ωB97M-V/SMD//B3LYP-D4 with no outer waters gives the aqueous conversion of [WO2(H3SiO4)2(OH)]⁻ (distorted trigonal bipyramidal, singlet, ligand bound by 2 O, protonated at O ×6) to [WO2(H2SiO4)(H3SiO4)(H2O)]⁻ (octahedral, singlet, ligand bound by 3 O, protonated at O ×5) (balanced by liquid water; ligand, in any protonation state: silicate) (remark: not checked against measurements) a standard free energy change ΔG° at 25 °C of 12.8 kJ mol⁻¹.